Task: estimate the r2SCAN+rVV10 result for orthorhombic HfLuK₂O₃N in Pmn2₁, No. 31.
Answer: density 6.97 g cm⁻³, decomposition energy ΔEd (compound minus competing phases) 36 meV per atom and atomisation energy per atom 5.92 eV per atom

Task: estimate the r2SCAN+rVV10 result for half-Heusler TiPtGe in F-43m.
Answer: density 10.05 g cm⁻³, decomposition energy ΔEd (compound minus competing phases) -211 meV per atom and atomisation energy per atom 5.99 eV per atom